First-principles data

crystal & system & theory & remark & net spin moment of the cell [μB] & largest spin moment on one atom [μB] \\
\hline
scheelite-type LuVO4 & substitutional Cd on the vanadium site, sublattice concentration 1/4 & r²SCAN+rVV10 & - & 3 & 0.695 \\
thortveitite-type In2Si2O7 & substitutional W on the Si site, 25% W-doped & LDA & doubtful: the moment doesn't fit the electron count, so bands are partly filled on this k-mesh & 1.741 & 1.105 \\